With r2SCAN with HSE06 band edges, we obtain for B on C's site in 4H-SiC (P63mc) (on the 2a site with 4 Si neighbours at a mean 1.89 Å) (remark: this method missed its lab check on levels) a ZPL energy for electron capture by the 0 charge state of 2.29 eV, a relaxation energy for electron capture in charge state 0 of 0.22 eV, a mean phonon energy Eph for capture of an electron by the 0 charge state of 89 meV, a lower bound on the electron–phonon coupling strength (Huang–Rhys S) for electron capture at defect charge 0 of 2.5, a classical ΔEb for nonradiative electron capture at charge 0 of 4.85 eV and a full width at half maximum of the emission band at room temperature for electron capture at charge 0 of 0.34 eV.
Calculations on the etch step (*Ge)2(*GeH)GeH + H2O(g) → (*Ge)2GeH(OH) + *GeH2 (H2O breaking the Ge-Ge dimer bond) on H-terminated Ge(100)-(2×1) (one H per dimer atom) (lateral cell size: 1.28 nm²) with HSE06-D3(BJ)//r2SCAN+rVV10 (remark: its k-points omit Γ, so the gap may be too wide) yield a computed Eg of the thin slab before reaction, surface states included of 1.74 eV, a position of the slab's highest filled level prior to reaction, with the vacuum level set to zero of -5.11 eV, a lowest unoccupied level of the slab relative to the vacuum level before reaction of -3.37 eV, a computed thin-slab band gap including surface states at the transition state of 1.72 eV and a computed Eg of the thin slab with adsorbed products, surface states included of 1.85 eV.
With harmonic transition-state theory on r2SCAN+rVV10//rev-vdW-DF2, we obtain for the CH2CHCCH2O* + O* → CHCHCCH2O* + OH* step on the (10-11) surface of Ru (remark: the same calculation in rev-vdW-DF2 missed its lab check on barriers) a log10(kf/s⁻¹) at 200 °C, per site at unit coverages of 0.3, a log10(kf/s⁻¹) at 300 °C, per site at unit coverages of 2.6, a log10(kf/s⁻¹) at 400 °C, per site at unit coverages of 4.2 and a lg(k_rev/s⁻¹) at 300 °C, site-normalised, unit coverages of 5.0.
With rev-vdW-DF2//r2SCAN+rVV10, we obtain for the reaction O-H* + Ru(tmm)(CO)3 → O-Ru(CO)3(tmm·H)* (Ru(tmm)(CO)3 = tricarbonyl(trimethylenemethane)ruthenium) at a full inhibitor layer of butylphosphonic acid (bound by BuPO3H2 + OH* → PC4H10O3* + H2O; 3.4 per nm²), less one molecule per cell, on a-TiO2 slab with 4.1 surface OH per nm² (1.46 nm² periodic slab model) (remark: not checked against measurements; a higher saddle may lie on the way; a lower path may exist; from a constrained structure, not a true saddle; one patch of a glass that a learned potential made; the reference layer relaxed to a lower form) an energy of the transition state with respect to the separated reactants of 2.29 eV, an energy barrier with respect to the adsorbed state of 2.77 eV and an inhibitor-induced shift in transition-state energy (inhibited minus uninhibited surface, each at its best site) of 1.94 eV.